{"compound": "Sc3CoIn2", "space_group": "P4/mmm", "system": "neutral Co vacancy, 24-atom cell, from the pure elements", "method": "DFT (PBEsol)", "formation energy [eV]": 1.14}
{"compound": "In3Ga3AlAs7", "space_group": "P1", "system": "neutral Al-on-As antisite (site 5 of 7), 28-atom cell, from the pure elements", "method": "r2SCAN+SOC", "remark": "doubtful: it includes the strain energy of another functional's geometry", "formation energy [eV]": 2.70}
{"compound": "PbGe3", "space_group": "P-4m2", "system": "neutral Pb interstitial, 32-atom cell, Ge-rich", "method": "SevenNet-l3i5 (machine-learned potential)", "remark": "doubtful: the cells may differ in a second way, such as a distortion that only some of them made, so their differences needn't come from the stated change", "formation energy [eV]": 0.56}
{"compound": "Au5AgSb", "space_group": "P4/mmm", "system": "neutral Sb vacancy defect (Vac_Sb), 28-atom cell, from the pure elements", "method": "r2SCAN meta-GGA", "formation energy [eV]": 0.83}
{"compound": "B3P2As", "space_group": "P3m1", "system": "neutral P vacancy defect (Vac_P) (site 1 of 2), 24-atom cell, from the pure elements", "method": "N12", "remark": "doubtful: the cell, or its vacuum, may be too small for this result", "formation energy [eV]": 4.84}
{"compound": "Zr2Co3Si5", "space_group": "C2/c", "system": "neutral Co on the Si site (Co_Si) (site 2 of 3), 40-atom cell, from the pure elements", "method": "DFT (PBEsol)", "formation energy [eV]": 1.00}
{"compound": "layered antiperovskite Li7O2Br3", "system": "neutral O vacancy defect (Vac_O), 24-atom cell, from the pure elements", "method": "r2SCAN meta-GGA", "formation energy [eV]": 6.98}
{"compound": "Si2GeSn", "space_group": "P3m1", "system": "neutral Sn-on-Ge antisite (next to 1 Si and 3 Sn), 36-atom cell, from the pure elements", "method": "HSE06 hybrid DFT", "formation energy [eV]": 0.62}
{"compound": "Y2I3", "space_group": "C2/m", "system": "neutral Y vacancy defect (Vac_Y) (9-fold site), 30-atom cell, I-rich", "method": "HSE06+D3(BJ)", "remark": "doubtful: it includes the strain energy of another functional's geometry", "formation energy [eV]": -1.69}
{"compound": "Sc2TaNbO8", "space_group": "C2", "system": "neutral Sc vacancy (site 1 of 2), 24-atom cell, from the pure elements", "method": "r2SCAN+D3(BJ)-ATM", "formation energy [eV]": 15.10}
{"compound": "ScAlGe", "space_group": "P4/nmm", "system": "neutral Sc interstitial, 24-atom cell, from the pure elements", "method": "r2SCAN+SOC", "formation energy [eV]": 4.65}
{"compound": "KTaO3", "space_group": "R-3", "system": "neutral Li interstitial, 40-atom cell, from the pure elements", "method": "r2SCAN meta-GGA", "formation energy [eV]": 0.71}
{"compound": "SrAg2BiF8", "space_group": "P-1", "system": "neutral F vacancy defect (Vac_F) (next to 1 Ag, 1 Bi and 1 Sr), 36-atom cell, from the pure elements", "method": "r2SCAN meta-GGA", "formation energy [eV]": 1.90}
{"compound": "Na8Cu5O10", "space_group": "Cm", "system": "neutral Cu vacancy defect (Vac_Cu) (site 2 of 3), 46-atom cell, from the pure elements", "method": "PET-OMat-S (machine-learned potential)", "formation energy [eV]": 0.39}
{"compound": "TiPdNiAl", "space_group": "F-43m", "system": "neutral Ni vacancy defect (Vac_Ni), 32-atom cell, from the pure elements", "method": "r2SCAN meta-GGA", "formation energy [eV]": 1.18}
{"compound": "Ga3Al2N2P3", "space_group": "I-4m2", "system": "neutral N on the P site (N_P) (next to 4 Al), 50-atom cell, from the pure elements", "method": "HSE06 hybrid DFT", "formation energy [eV]": -1.04}